First-principles data

Compound  Symmetry  Functional  Result
Zr4Rh7Si6  Im-3m  r2SCAN  lightness in the CIE L*a*b* color space 76; CIE a* 1; yellowness (b*) -2; chroma C* 2
Au₄AgCu  C2/m  r2SCAN  C11 178 GPa; C12 139 GPa; C13 119 GPa; C22 158 GPa; C23 134 GPa; C33 182 GPa